monoclinic Ti3GeO8 (space group P2/m) / r²SCAN / density 4.70 g/cm³ / energy above competing phases 15 meV/atom / cohesive energy 6.32 eV/atom
rhombohedral Mg3In2Se6 (space group R3) / r²SCAN / density 4.15 g/cm³ / energy above competing phases 27 meV/atom / cohesive energy 3.39 eV/atom